In3 Mg12 Pt1 (P4/mmm, no. 123) by r²SCAN → lattice constant a 4.387 Å, lattice constant c 17.45 Å
Ba1 O6 V2 (C222, no. 21), sulfur-on-oxygen substitution (site 1 of 5), on 1 of 18 sublattice sites by PBEsol → lattice constant a 8.887 Å, lattice constant b 13.24 Å, lattice constant c 7.825 Å, mean distance from the doped site to its 2 nearest neighbours 2.190 Å, change in volume per atom 9.672 %
C1 Mn3 Sn1 (Pm3̄m, no. 221), boron-on-carbon substitution, on 1 of 7 sublattice sites by PBEsol → lattice constant a 3.850 Å, mean distance from the doped site to its 6 nearest neighbours 1.978 Å, change in volume per atom 0.795 %
Cl6 Cu2 Mo1 (R3, no. 146) by r2SCAN+D3(BJ) → lattice constant a 6.256 Å, lattice constant c 17.37 Å, density 3.687 g/cm³, mean distance to the nearest neighbour 2.230 Å, mean spacing of the layers 5.789 Å
Cd2 Hg1 Se5 Zn2 (R3m, no. 160) by r²SCAN → lattice constant a 4.196 Å, lattice constant c 52.03 Å
Al1 As1 In1 P1 (R3m, no. 160), tin-on-indium substitution (next to 4 As), 25% Sn doping by r²SCAN → lattice constant a 4.081 Å, lattice constant c 41.04 Å, mean distance from the doped site to its 4 nearest neighbours 2.722 Å, change in volume per atom 1.681 %
Fe1 I1 O6 Rb1 (P312, no. 149) by r²SCAN → lattice constant a 5.017 Å, lattice constant c 6.392 Å
ZrS (P4/nmm), Mg substituting for Zr, 12.5% Mg by r²SCAN → lattice constant a 3.629 Å, lattice constant c 5.475 Å, mean distance from the doped site to its 6 nearest neighbours 2.577 Å, change in volume per atom 0.155 %
Cr4 Ge1 Se8 (F4̄3m, no. 216) by PBEsol → lattice constant a 10.32 Å
HfAgCuIn, (110) film, about 14 Å thick by PBEsol → lattice constant a 4.603 Å, lattice constant b 6.510 Å, mean distance to the nearest neighbour 2.731 Å, height between the outermost atoms 12.81 Å
Ba3 Ga1 O5 (I4/mcm, no. 140) by r²SCAN → lattice constant a 7.223 Å, lattice constant c 11.86 Å
Ge1 Hg2 Te4 (I4̄, no. 82), cadmium-on-mercury substitution (site 1 of 2), on 1 of 10 sublattice sites by r²SCAN → lattice constant a 6.176 Å, lattice constant c 12.33 Å, mean distance from the doped site to its 4 nearest neighbours 2.869 Å, change in volume per atom -0.021 %